Relaxed structures from a DFT study of SiH2I adsorbed on Si-terminated CoSi2(111) precovered with 5.4 Co per nm²

They can include metastable forms and reference structures, such as a clean host or a free molecule. Learned potentials proposed many of the starting structures, and made any amorphous part.

A slab (Co42H2ISi73), relaxed in rev-vdW-DF2 with the first 54 atoms held:
118
Lattice="11.3475 0 0 -5.6737 9.8272 0 0 0 27.5" pbc="T T F"
Si 0 2.184 6
Si 3.783 2.184 6
Si 7.565 2.184 6
Si -1.891 5.46 6
Si 1.891 5.46 6
Si 5.674 5.46 6
Si -3.782 8.735 6
Si 0 8.735 6
Si 3.783 8.735 6
Co 1.891 1.092 6.772
Co 5.674 1.092 6.772
Co 9.456 1.092 6.772
Co 0 4.368 6.772
Co 3.783 4.368 6.772
Co 7.565 4.368 6.772
Co -1.891 7.643 6.772
Co 1.891 7.643 6.772
Co 5.674 7.643 6.772
Si 0 0 7.544
Si 3.783 0 7.544
Si 7.565 0 7.544
Si -1.891 3.276 7.544
Si 1.891 3.276 7.544
Si 5.674 3.276 7.544
Si -3.783 6.552 7.544
Si 0 6.552 7.544
Si 3.783 6.552 7.544
Si 1.891 1.092 9.088
Si 5.674 1.092 9.088
Si 9.456 1.092 9.088
Si 0 4.368 9.088
Si 3.783 4.368 9.088
Si 7.565 4.368 9.088
Si -1.891 7.643 9.088
Si 1.891 7.643 9.088
Si 5.674 7.643 9.088
Co 0 0 9.861
Co 3.783 0 9.861
Co 7.565 0 9.861
Co -1.891 3.276 9.861
Co 1.891 3.276 9.861
Co 5.674 3.276 9.861
Co -3.783 6.552 9.861
Co 0 6.552 9.861
Co 3.783 6.552 9.861
Si 0 2.184 10.633
Si 3.783 2.184 10.633
Si 7.565 2.184 10.633
Si -1.891 5.46 10.633
Si 1.891 5.46 10.633
Si 5.674 5.46 10.633
Si -3.782 8.735 10.633
Si 0 8.735 10.633
Si 3.783 8.735 10.633
Si -1.867 3.262 12.191
Si 1.914 3.256 12.173
Si 5.695 3.262 12.19
Si -3.76 6.541 12.19
Si 0.017 6.536 12.178
Si 3.813 6.537 12.177
Si -5.642 9.817 12.171
Si -1.876 9.816 12.171
Si 1.915 9.818 12.179
Co 1.913 5.433 12.931
Co 0.004 8.733 12.932
Co 3.821 8.734 12.932
Co 0.029 2.166 12.959
Co 3.794 2.164 12.959
Co 7.585 2.172 12.959
Co -1.872 5.45 12.958
Co 5.695 5.449 12.958
Co -3.761 8.733 12.961
Si 0.009 4.361 13.747
Si 3.809 4.361 13.747
Si 7.583 4.358 13.729
Si 1.909 7.632 13.686
Si 1.909 1.079 13.779
Si 5.7 1.088 13.752
Si 9.465 1.09 13.752
Si -1.874 7.625 13.755
Si 5.693 7.624 13.753
Si 0.059 2.147 15.192
Si 3.762 2.15 15.191
Si 1.913 5.465 15.183
Si 0.052 8.709 15.171
Si 3.771 8.705 15.169
Si -3.765 8.758 15.196
Si 7.586 2.15 15.266
Si -1.846 5.46 15.265
Si 5.673 5.46 15.266
Co 7.589 4.354 16.041
Co 1.914 7.624 16.003
Co 5.691 1.05 16.079
Co 9.483 1.046 16.079
Co 0.053 4.362 16.068
Co 3.774 4.363 16.07
Co -1.842 7.651 16.085
Co 5.666 7.651 16.085
Co 1.912 1.066 16.16
Si 7.585 0.052 16.78
Si 5.745 3.306 16.782
Si 9.426 3.303 16.78
Si -0.048 6.496 16.819
Si 3.871 6.497 16.819
Si 7.583 6.474 16.773
Si 1.914 3.279 17.126
Si -5.659 9.809 17.191
Si -1.859 9.807 17.2
Co -0.061 2.218 17.387
Co 3.885 2.215 17.384
Co -3.759 8.625 17.396
Co 1.912 5.549 17.52
Co 0.082 8.683 17.496
Co 3.745 8.689 17.496
Si 1.914 7.661 18.4
H 0.626 8.478 19.049
H 3.204 8.475 19.047
I 1.918 5.655 20.125

A slab (Co42H2ISi73), relaxed in rev-vdW-DF2 with the first 54 atoms held:
118
Lattice="11.3475 0 0 -5.6737 9.8272 0 0 0 27.5" pbc="T T F"
Si 0 2.184 6
Si 3.783 2.184 6
Si 7.565 2.184 6
Si -1.891 5.46 6
Si 1.891 5.46 6
Si 5.674 5.46 6
Si -3.782 8.735 6
Si 0 8.735 6
Si 3.783 8.735 6
Co 1.891 1.092 6.772
Co 5.674 1.092 6.772
Co 9.456 1.092 6.772
Co 0 4.368 6.772
Co 3.783 4.368 6.772
Co 7.565 4.368 6.772
Co -1.891 7.643 6.772
Co 1.891 7.643 6.772
Co 5.674 7.643 6.772
Si 0 0 7.544
Si 3.783 0 7.544
Si 7.565 0 7.544
Si -1.891 3.276 7.544
Si 1.891 3.276 7.544
Si 5.674 3.276 7.544
Si -3.783 6.552 7.544
Si 0 6.552 7.544
Si 3.783 6.552 7.544
Si 1.891 1.092 9.088
Si 5.674 1.092 9.088
Si 9.456 1.092 9.088
Si 0 4.368 9.088
Si 3.783 4.368 9.088
Si 7.565 4.368 9.088
Si -1.891 7.643 9.088
Si 1.891 7.643 9.088
Si 5.674 7.643 9.088
Co 0 0 9.861
Co 3.783 0 9.861
Co 7.565 0 9.861
Co -1.891 3.276 9.861
Co 1.891 3.276 9.861
Co 5.674 3.276 9.861
Co -3.783 6.552 9.861
Co 0 6.552 9.861
Co 3.783 6.552 9.861
Si 0 2.184 10.633
Si 3.783 2.184 10.633
Si 7.565 2.184 10.633
Si -1.891 5.46 10.633
Si 1.891 5.46 10.633
Si 5.674 5.46 10.633
Si -3.782 8.735 10.633
Si 0 8.735 10.633
Si 3.783 8.735 10.633
Si -1.873 3.267 12.188
Si 1.914 3.253 12.176
Si 5.706 3.266 12.191
Si -3.757 6.528 12.189
Si 0.017 6.533 12.179
Si 3.811 6.534 12.181
Si -5.641 9.819 12.176
Si -1.875 9.818 12.175
Si 1.914 9.82 12.179
Co 0.016 2.175 12.948
Co 3.809 2.175 12.949
Co 1.91 5.43 12.93
Co -3.762 8.717 12.947
Co 0.007 8.728 12.93
Co 3.819 8.732 12.928
Co 7.587 2.171 12.963
Co -1.869 5.448 12.968
Co 5.695 5.448 12.964
Si 1.913 1.082 13.716
Si 1.909 7.632 13.685
Si 5.7 1.088 13.756
Si 9.467 1.091 13.758
Si 0.004 4.358 13.764
Si 3.813 4.358 13.757
Si 7.584 4.357 13.77
Si -1.878 7.621 13.762
Si 5.698 7.62 13.756
Si 0.038 2.161 15.195
Si 3.804 2.172 15.208
Si 1.913 5.477 15.158
Si -3.763 8.74 15.194
Si 0.044 8.707 15.159
Si 3.78 8.707 15.156
Si 7.591 2.163 15.284
Si -1.862 5.448 15.292
Si 5.694 5.449 15.287
Co 1.927 1.085 16.034
Co 1.917 7.632 15.978
Co 5.692 1.074 16.082
Co 9.489 1.077 16.088
Co 0.032 4.342 16.099
Co 3.797 4.352 16.085
Co 7.592 4.351 16.095
Co -1.877 7.639 16.094
Co 5.7 7.636 16.085
Si 5.721 3.279 16.81
Si 9.449 3.278 16.847
Si -0.047 6.5 16.845
Si 7.583 6.5 16.844
Si 7.59 0.073 16.859
Si 3.879 6.499 16.854
Si 5.64 9.776 16.938
Si 1.918 3.334 17.002
Si -1.804 9.776 16.996
Co 1.917 5.539 17.392
Co 0.105 8.679 17.393
Co 3.733 8.68 17.391
Co 0.055 2.148 17.513
Co 3.77 2.143 17.538
Co -3.757 8.753 17.512
Si 1.893 1.061 18.421
H 0.528 1.757 19.069
H -3.864 9.359 19.07
I 3.636 2.08 20.148
